Computed values

* double perovskite ZrLa2MgO6, (010) face, 11.5 Å film: DFT (r2SCAN) γ_surf 1.26 J m-2